| Compound | Symmetry | System | Theory | Remark | Result | observed |
|---|---|---|---|---|---|---|
| Ni2AsI | P-6m2 | (11-20) slab, 5.6 Å thick layer | GGA-PBEsol | - | vacuum work function 4.77 eV | - |
| BaGe5 | Imma | (110) surface, 4.2 Å film | rSCAN | - | N(E) within ~0.2 eV of E_F 0.276 states/eV per atom | - |
| SnNbTa2Te4Se4 | - | free-standing 2D crystal | PET-OMat-S (machine-learned potential) | - | formation enthalpy -0.43 eV/atom | - |
| SnNiCoSi | P4mm | (110) slab, 4.5 Å thick layer | DFT-LDA | - | N(E) within ~0.2 eV of E_F 0.868 states/eV per atom | - |
| ordered TlCl0.5I0.5 | Amm2 | free-standing 2D crystal, 2-layer-thick film | HSE06@PBE | doubtful | VBM depth below vacuum 5.21 eV | - |
| SnTiS4 | P2/m | free-standing 2D crystal, 2-layer-thick film | PBE+D3(BJ) | doubtful | vacuum work function 6.37 eV | - |
| Y2LiNaS4 | C2/m | - | GGA-PBEsol | - | formation enthalpy -1.91 eV/atom | - |
| ordered Sc0.6In0.4N | C2/m | N-site C (site 1 of 3), 1 out of 15 | LAK | doubtful: it includes the strain energy of another functional's geometry | substitution energy E_sub 4.00 eV | - |
| GaAl3In8P12 | P1 | - | GGA-PBEsol | - | V/N 23.6 Å^3/atom | - |
| Pb3GeSn2 | P3m1 | (11-20) slab, 7.1 Å thick layer | WC | doubtful: it includes the strain energy of another functional's geometry | surface energy σ 0.35 J/m^2 | - |
| PbGe | P3m1 | Pb-site Ag (site 1 of 3), 1 out of 12 | GGA-PBE | doubtful: it includes the strain energy of another functional's geometry | substitution energy E_sub 0.43 eV | - |
| 2H delafossite AlAuO2 | - | neutral H in an interstitial position, cell size N_atoms = 32 | DFT-LDA | - | computed gap between the highest occupied and lowest unoccupied levels 0.000 eV | - |
| D023 Al3Zr | I4/mmm | (100) slab, 4.0 Å thick layer | GGA-PBEsol | - | ⟨d_NN⟩ 2.723 angstrom; slab thickness between the outermost nuclei 2.954 angstrom; shortest nearest-neighbor distance 2.600 angstrom | - |
| SnGeO4 | Pmn21 | (100) surface, 4.6 Å film | GGA-PBE | doubtful: it includes the strain energy of another functional's geometry | surface energy σ 1.56 J/m^2 | - |
| zinc-blende CdSe | F-43m | Se-site I, 1 out of 16 | GGA-PBE | doubtful: it includes the strain energy of another functional's geometry | substitution energy E_sub 0.66 eV | - |
| VTaSnS6 | P312 | free-standing 2D crystal, 1L | DFT-LDA | - | net spin moment 0.11 Bohr magnetons per atom | - |
| SnZrSr2O6 | I4/m | - | optB88-vdW | - | computed largest energy gap near the Fermi level 3.930 eV; computed gap between the highest occupied and lowest unoccupied levels 3.930 eV | - |
| In2GaSb3 | P3m1 | neutral Ga-on-In antisite (site 2 of 2), under +2% of biaxial strain in the (0001) plane ({111} on the underlying cubic axes), 24-atom cell | GGA-PBEsol | - | mean outward relaxation of the nearest neighbours around the defect -0.117 angstrom; max. displacement of host atoms 0.147 angstrom | - |
| PtNiGe2 | Pmc21 | (010) surface, 6.0 Å film | GGA-PBEsol | - | N(E) within ~0.2 eV of E_F 0.606 states/eV per atom | - |
| B3N2P | Cm | N-site O (site 1 of 4), 1 out of 12 | GGA-PBEsol | - | net spin magnetization integrated over the cell 0.999 μB; highest spin magnetic moment among all atomic sites 0.311 μB | - |
| CsCl-type CsBr | Pm-3m | Te substituting for Br, 1 in 16 | r²SCAN | - | net spin magnetization integrated over the cell 1 μB; highest spin magnetic moment among all atomic sites 0.439 μB | - |
| GaTlZnO4 | R3m | - | GGA-PBEsol | - | length of lattice vector a 3.384 angstrom; lattice parameter c 25.95 angstrom; density 7.814 g/cm3; ⟨d_NN⟩ 1.998 angstrom; shortest nearest-neighbor distance 1.934 angstrom | - |
| HfCo2Si2 | I4/mmm | (100) slab, 3.7 Å thick layer | MACE-MPA-0 (machine-learned potential) | - | surface energy σ 2.35 J/m^2 | - |
| wurtzite GeC | P63mc | Ge-site Co, 1 out of 24 | PBEsol0 | doubtful | computed largest energy gap near the Fermi level 1.483 eV | - |
| cubic SnTe | - | (001) slab, 15.7 Å thick layer | GGA-PBEsol | - | EA 3.91 eV | SnTe (Fm-3m): electron affinity 4.2 eV (8e+20 carriers per cm³, from Al-Al2O3-SnTe junction, tunnelling) |
| AlGa5As4Sb2 | P1 | - | r²SCAN | - | length of lattice vector a 4.124 angstrom; lattice parameter b 7.142 angstrom; lattice parameter c 10.89 angstrom | - |
| Zn3Tl3AlGa2O12 | Cm | - | GGA-PBE | doubtful | hole effective mass (harmonic mean over directions) 1.116 m_0 | - |
| Ru2TiGeO8 | Immm | - | GGA-PBEsol | doubtful | ΔH_mix relative to TiRu3O8 (Immm) and TiGe3O8 (Immm) 65.56 meV/atom | - |
| Al4Sr | I4/mmm | Sr-site Y, 1 out of 5 | GGA-PBE | - | substitution energy E_sub 0.17 eV | - |
| ordered Mg0.5Zn0.5Se | P3m1 | neutral Zn interstitial, cell size N_atoms = 36 | HSE | - | computed largest energy gap near the Fermi level 1.326 eV; computed gap between the highest occupied and lowest unoccupied levels 1.304 eV | - |
| W2MoO9 | P-3m1 | - | GGA-PBEsol | - | length of lattice vector a 5.377 angstrom; lattice parameter c 6.585 angstrom; density 6.119 g/cm3; ⟨d_NN⟩ 1.899 angstrom; W–neighbour distance averaged over the 6 closest atoms 1.904 angstrom | - |
| Pb6S5Se | C2/m | (100) slab, 19.2 Å thick layer | GGA-PBE | - | ⟨d_NN⟩ 2.871 angstrom; slab thickness between the outermost nuclei 17.02 angstrom; shortest nearest-neighbor distance 2.773 angstrom | - |